Calculated properties

1. Si–O bond cleavage by aqueous HF<sub>2</sub>⁻ in the low-k organosilicate cluster model Si(CH<sub>3</sub>)<sub>2</sub>(OH)-OSi(OH)<sub>3</sub>, plus 3 explicit H2O, etchant conc. 1 M, proceeding directly with no adduct on a path other than the lowest found: LC-ωPBE-D3(BJ)/SMD//B3LYP-D4 (remark: this method missed its lab check) activation free energy at 25 °C (largest rise from the reactants or any earlier minimum) 89.0 kJ/mol